DFT results

| Compound | Space group | Method | Remark | Result |
|---|---|---|---|---|
| hexagonal Ti<sub>3</sub>Te<sub>4</sub> | P6<sub>3</sub>/m | r2SCAN+rVV10 | - | N(E<sub>F</sub>) including spin-orbit coupling 0.43 per eV per atom |
| CaCo2C2 | I4/mmm | DFT (r2SCAN) | - | Co 3d orbital occupancy per atom 7.7; Co 3d-band center vs. E<sub>F</sub> (occupied states) -2.93 eV; C 2p orbital occupancy per atom 3.5; C 2p-band center vs. E<sub>F</sub> (occupied states) -4.69 eV |
| monoclinic InTi<sub>2</sub>Br<sub>8</sub> | C2/m | r2SCAN+U+rVV10 | - | electron effective mass for density of states calculations 3.5 m_e; electron effective density of states (Nc) at 300 K 1.6e+20 cm^-3; energy difference from the first conduction band to the next with the same spin 0.50 eV; m<sub>h</sub> 2.5 m_e; m<sub>dh</sub>* 6.6 m_e; effective DOS N<sub>v</sub> (T = 300 K) 4.2e+20 cm^-3 |
| Y6PtBi2 | P-62m | r2SCAN+rVV10 | - | Y 4d partial density of states at the Fermi level per eV per Y atom 0.68; Pt 5d partial density of states at the Fermi level per eV per Pt atom 0.13; Bi 6s partial density of states at the Fermi level per eV per Bi atom 0.010; Bi 6p partial density of states at the Fermi level per eV per Bi atom 0.076 |
| Sr2LaMn2O7 | I4mm | r2SCAN+U | - | N(E<sub>F</sub>) 0.078 per eV per atom |
| tetragonal NbRhIrIn | I-4m2 | DFT (r2SCAN) | - | imaginary part of the interband dielectric function at 0.5 eV 47; imaginary part of the interband dielectric function at 0.75 eV 33; imaginary part of the interband dielectric function at 1 eV 30; imaginary part of the interband dielectric function at 1.25 eV 27; imaginary part of the interband dielectric function at 1.5 eV 23; imaginary part of the interband dielectric function at 2 eV 25 |
| cubic Pr<sub>3</sub>Cu<sub>3</sub>Sb<sub>4</sub> | I-43d | DFT (r2SCAN) | - | V<sub>zz</sub> at the Cu nucleus -0.28 ×10²¹ V/m²; EFG asymmetry parameter η at the Cu site 0.00; magnitude of C<sub>Q</sub>(Cu) 1.48 MHz; maximum copper nuclear quadrupole resonance (NQR) frequency 0.741 MHz; V<sub>zz</sub> at the Sb nucleus -18.0 ×10²¹ V/m²; EFG asymmetry parameter η at the Sb site 0.00 |
| tetragonal ScAl<sub>8</sub> | I4/mmm | DFT (r2SCAN) | - | minimum Al–Al interatomic distance 2.80 Å; d<sub>NN</sub>(Sc–Al) 2.90 Å |
| tetragonal SrAu<sub>3</sub>Be | P4/nmm | DFT (r2SCAN) | - | d<sub>NN</sub>(Au–Be) 2.27 Å; d<sub>NN</sub>(Sr–Au) 3.26 Å |
| orthorhombic Ca<sub>2</sub>Pd<sub>2</sub>As | Immm | DFT (r2SCAN) | - | N(E<sub>F</sub>) 0.22 per eV per atom |
| C8H18N10S2 | P-1 | r2SCAN+rVV10 | - | energy above the ground-state hull 305 meV/atom; cohesive energy 4.11 eV/atom; crystallographic density D<sub>x</sub> 1.55 g/cm³ |
| rhombohedral Cr<sub>3</sub>NbS<sub>8</sub> | R-3m | DFT (r2SCAN) | metallic, and in good metals electrons carry most of the heat | K/G 2.04; speed of sound (longitudinal) 4.77 km/s; shear sound velocity 2.60 km/s; Debye sound velocity v<sub>D</sub> 2.90 km/s; θ<sub>D</sub> 324 K; κ<sub>L</sub>,min 0.78 W/m·K |